DFT results

HSE06 predicts that Ga2B2N3As (space group P3m1, #156) (at p = 4 GPa) has a D(E) averaged from about 0.2 eV below to about 0.2 eV above EF of 0.183 states/eV per atom.
r2SCAN predicts that an ultrathin sheet of ordered W0.5Mo0.5O3 (ε_biax = +1% in plane) has an elastic strain energy of 1.970 meV per atom and a mean in-plane 2D stress (positive = tensile) of 2.048 N/m.
SevenNet-0 (machine-learned potential) gives SmAsSe (space group P4/nmm, #129) (ε_biax = -2.4% in the (001) plane) a mean atomic volume of 23.1 Å^3/atom.
HSE06 predicts that tetragonal YC2 (space group I4/mmm) (+2% uniaxial strain along [110]) has a D(E) averaged from about 0.2 eV below to about 0.2 eV above EF of 0.219 states/eV per atom, a mean magnitude of the group velocity on the Fermi surface of 10.49 10⁵ m/s, an elastic strain energy of 3.453 meV per atom and a tension-positive uniaxial stress of 3.830 GPa.
MS-B86bl predicts that Pb4Si3 (space group R3m, #160) (using the Sn4Si3 cell parameters) has a theoretical energy gap of 0.00 eV.
MS2 predicts that Al2F3 (space group C2/m, #12) has a D(E) averaged from about 0.2 eV below to about 0.2 eV above EF of 0.051 states/eV per atom.
PBEsol predicts that BaCo2Ge (space group P63/mmc, #194) (at p = 3 GPa) has a mean atomic volume of 19.3 Å^3/atom.
PBEsol predicts that dipotassium pentaselenide (space group C2/m, #12) has a mh* (harmonic average over directions) of 0.409 m_0.
CHGNet 0.3.0 (machine-learned potential) predicts that Sc2Co3Ir3B4 (space group P6/mmm, #191) (applied [1-100]–[0001] shear of +1.12%) has an elastic strain energy of 0.270 meV per atom and a stress in shear of 0.619 GPa.
r2SCAN gives Rb2ScRuO6 (space group Fm-3m, #225) (using the K2ScRuO6 cell parameters) an incompressibility of 168 GPa.
RPA@PBEsol predicts that Ti2Mn3Al (space group Cmmm, #65) (remark: doubtful: it includes the strain energy of another functional's geometry) has an E_form of -0.25 eV atom⁻¹.
PBEsol gives Al6MoO12 (space group R-3, #148) an E_form of -2.73 eV atom⁻¹.
rVV10 gives HfZrTaS6 (space group Cm) a mean atomic volume of 21.8 Å^3/atom.
HSE06 predicts that Au2Ag6Bi (space group Immm, #71) has a theoretical energy gap of 0.00 eV.
PET-OMat-S (machine-learned potential) gives Ti3NbB4 (space group R-3m, #166) an incompressibility of 182 GPa.
r2SCAN predicts that CuAlF6 (space group P-3, #147) (ε_biax = -1.6% in the (0001) plane) (remark: doubtful) has a highest spin moment of any atom of 1.126 Bohr magnetons.
MACE-MPA-0+D3(BJ) (machine-learned potential) gives CSe2 (space group P42/mnm) a mean atomic volume of 29.3 Å^3/atom.
LDA predicts that VMo8 (space group I4/mmm) (+1.6% biaxial strain in the (001) plane) has a theoretical energy gap of 0.00 eV.
r2SCAN predicts that C4H24F12N12Zr2 (space group P-1, #2) (remark: doubtful: the cell may not be fully relaxed) has a mh* (harmonic average over directions) of 5.017 m_0.
PET-OMAD-S (machine-learned potential) predicts that Li2AgF3 (space group P-3m1) (at 3 GPa) has a mean atomic volume of 9.5 Å^3/atom.
PBEsol+D3(BJ) gives BaAg2 (space group P6/mmm, #191) a D(E) averaged from about 0.2 eV below to about 0.2 eV above EF of 0.393 states/eV per atom and a mean magnitude of the group velocity on the Fermi surface of 5.816 10⁵ m/s.
r2SCAN predicts that ScTiCu4In2 (space group I4mm, #107) has a mean atomic volume of 16.0 Å^3/atom.
r2SCAN predicts that Mg4NiRhFe2Sb4 (space group I222) has a magnetic moment per atom of 0.45 μB per atom.
r2SCAN predicts that Ca2MgPt4Ge3 (space group P-4m2) (-3% biaxial strain in the (110) plane, other dimensions held) has an average nearest-neighbor distance of 2.571 Å, a minimum first-shell coordination distance d_min of Ge of 2.362 Å and a maximum distance from Ge to its first-shell neighbors of 2.527 Å.
GAM gives sanmartinite (zinc tungsten oxide) (ε_biax = +1% in the (010) plane) (remark: doubtful: the k-points may have missed a band edge, or a crossing of bands) a theoretical energy gap of 3.08 eV.
TM predicts that ZrRuFeAl (space group F-43m, #216) has a mean atomic volume of 14.5 Å^3/atom.
PBEsol+DMFT gives W2TiSe4Te2 (space group P3m1, #156) a long-time d-shell moment in the paramagnet (maximum over sites) of 0.221 Bohr magnetons, an instantaneous d-shell moment (maximum over sites) of 1.633 Bohr magnetons and a quasi-particle mass in units of the bare band mass of 1.128.
r2SCAN gives Au2GaS3 (space group Cc) a mean atomic volume of 22.0 Å^3/atom.
PBEsol predicts that FeMnPtPd2Ni3 (space group Pm, #6) (at p = 3 GPa) has a maximum distance from Fe to its first-shell neighbors of 2.707 Å and a volumetric strain of -1.360 %.
PBEsol gives TaCu (space group P4/nmm, #129) (remark: without LO-TO splitting) a top zone-centre optical mode of 232 cm^-1.
PBE0 gives ZrPtS3Se (space group Pm, #6) a strong-absorption onset (α = 10 μm⁻¹) of 2.629 eV, a reflectance R at λ = 589 nm of 30.41 %, a 589 nm refractive index of 3.459, an extinction coefficient at 589 nm of 0.003, a 193 nm refractive index of 2.525 and an extinction coefficient at 193 nm of 1.787.
HSE06 predicts that ZrCoGe (space group Pnma, #62) has a theoretical energy gap of 0.00 eV.